DFT results

Crystal & Space group & System & Theory & Remark & Result \\
\hline
delafossite CuAlO2 & R-3m & H substituting for O, 1 in 14 & HSE & doubtful: a hybrid seldom loses a moment, so this one has probably kept a false state from its start & theoretical widest DOS gap near the Fermi level E_F 2.828 eV; theoretical energy of the lowest unoccupied state relative to the highest occupied state 0.000 eV; total magnetic moment per cell 0.000 μB; maximum local spin moment 0.000 μB \\
Cd5ZnSe5Te & Pmm2 & - & HSE & - & theoretical widest DOS gap near the Fermi level E_F 1.317 eV; theoretical energy of the lowest unoccupied state relative to the highest occupied state 1.317 eV \\